First-principles data

We ran DFT (PBEsol) on Co3Cu2NiAl6 (Pm) and found that its energy of mixing ΔE_mix (reference states: Co5NiAl6 and Cu5NiAl6, both in space group P2/m) is -11.62 meV per atom.